PBEsol gives the neutral Ge vacancy (site 2 of 4) in SnGe7C2 (space group I-4m2) (50-atom simulation cell, with respect to the elemental phases) a defect formation energy of -0.16 eV.

MACE-MPA-0 (machine-learned potential) gives Sr2CdBiSb (space group Cmc2_1) a shear modulus (Hill average) of 15.20 GPa, a Young's modulus (Hill average) of 38.41 GPa, a highest zone-centre vibration of the computed cell of 139.2 cm⁻¹, an energy of mixing from Sr2CdSb2 and Sr2CdBi2 in the Cmc21 structure of -1.896 meV/atom, a Poisson's ratio (Hill average) of 0.263 and a longitudinal speed of sound in a polycrystal of 2.818 km/s.

HSE06 gives NiAs-type IrSn(1 1 0) surface (space group P6_3/mmc) (film 10.4 angstroms in thickness) a density of states within about 0.2 eV of the Fermi level of 0.259 states/eV per atom.

r²SCAN predicts that Ag2Al (space group P-62m) has a lattice constant a of 7.726 Å, a lattice constant c of 2.864 Å, a density of 8.168 g/cm³, a mean distance to the nearest neighbour of 2.757 Å and a mean distance from Al to its 11 nearest neighbours of 2.800 Å. Experimentally, Ag2Al (Mg type (hP2), P63/mmc) has a density of 8.12 g/cm³.

HSE12s predicts that NbPt6Ni2(1 0 0) surface (space group C2/m) (film 5.5 angstroms in thickness) (remark: doubtful: it includes the strain energy of another functional's geometry) has a surface energy of 1.75 J/m2.

MACE-MPA-0 (machine-learned potential) gives a Cl dopant on a P site in rock-salt indium monophosphide (1-in-16 replacement) a substitution energy of -2.01 eV.

PBEsol predicts that RuIr4(1 0 0) surface (space group I4/m) (film 9.0 angstroms in thickness) has a work function of 5.22 eV.

r²SCAN predicts that CuAsO4(1 1 0) surface (space group I4_1md) (film 4.5 angstroms in thickness) has an electron affinity of 7.42 eV.

PBEsol predicts that a (110) film of Mn2FeGe (about 8 Å thick, with V for the outermost Mn) has a density of states within about 0.2 eV of the Fermi level of 0.763 states/eV per atom, a spin polarisation near the Fermi level of 23.83 % and a largest spin moment on one atom of 2.192 μB.

v2-sregTM predicts that SnSi7C2 (space group Cm) has a density of states within about 0.4 eV of the Fermi level of 0.058 states/eV per atom.

HSE06+D3(BJ) predicts that a sheet of Li2UBr6 (space group P-31c) (1 layer) (remark: not the ground state) has an ionization energy of 7.66 eV.

PBEsol gives Ti6RuCu5 (space group P4mm) a density of states within about 0.4 eV of the Fermi level of 0.710 states/eV per atom.